Computed values

DFT (PBE) gives CsRhPb4 in I4/mcm a net magnetization of 0.00 μB/atom.
DFT (PBEsol) gives BaPd₂Si in Pnma a net magnetization of 0.00 μB/atom.
r2SCAN+rVV10 predicts that InOBr in P4/nmm has a net magnetization of 0.00 μB/atom.
r2SCAN+rVV10 gives CsHf₃H₄Te₂ in P4/mmm a net magnetization of 0.00 μB/atom.
HSE06 hybrid DFT gives zinc blende gallium monophosphide a net magnetization of 0.00 μB/atom.
HSE06 hybrid DFT predicts that Rb2PtI4Cl2 in I4/mmm has a net magnetization of 0.00 μB/atom.
r2SCAN meta-GGA predicts that Hf2RhAu in P4/nmm has a net magnetization of 0.00 μB/atom.
r2SCAN meta-GGA gives ScTi₁₀As₁₂ in P31m a net magnetization of 0.00 μB/atom.
r2SCAN+rVV10 predicts that strontium lutetium oxide in Pnma has a net magnetization of 0.00 μB/atom.
r2SCAN meta-GGA gives Y₃O₄Cl in P4/mmm a net magnetization of 0.00 μB/atom.
r2SCAN meta-GGA predicts that YZrSb in I4/mmm (remark: the magnetic order is undecided) has a net magnetization of 0.13 μB/atom.
r2SCAN+rVV10 predicts that PaGeSe in I4/mmm (remark: the magnetic order is undecided) has a net magnetization of 0.09 μB/atom.
r2SCAN meta-GGA gives Er₄Cu(PO₃)(C₂O₄)₂(HPO₃)₃·8H₂O in P1 (remark: 4f moments left out) a net magnetization of 0.00 μB/atom.
r2SCAN meta-GGA predicts that CaY₂Te₄ in Fd3̄m has a net magnetization of 0.00 μB/atom.
r2SCAN+rVV10 gives NaScTiO4 in Pnma a net magnetization of 0.00 μB/atom.
r2SCAN meta-GGA predicts that ScIrB₄ in P6̄m2 has a net magnetization of 0.00 μB/atom.
r2SCAN+rVV10 gives CdTh(AsO₄)₂ in I4̄m2 a net magnetization of 0.00 μB/atom.
r2SCAN meta-GGA gives CsTaNbS4 in P21/m a net magnetization of 0.00 μB/atom.
r2SCAN+rVV10 gives B2 caesium chloride a net magnetization of 0.00 μB/atom.
r2SCAN meta-GGA predicts that AcPdBi in P6₃/mmc has a net magnetization of 0.00 μB/atom.
vdW-DF-cx gives Ba₂(O₂)Cl₂ in C2/m a net magnetization of 0.00 μB/atom.
r2SCAN meta-GGA predicts that Ca2Ni4Al9Si5 in P-3m1 has a net magnetization of 0.00 μB/atom.
Experiment gives ErOs2 (MgZn2 type, P63/mmc) a saturation moment per atom of 1.8 μB (0 K). r2SCAN meta-GGA predicts that ErOs₂ in Fd3̄m (remark: 4f moments left out) has a net magnetization of 0.00 μB/atom.
r2SCAN+rVV10 predicts that HfSeS in I4/m has a net magnetization of 0.00 μB/atom.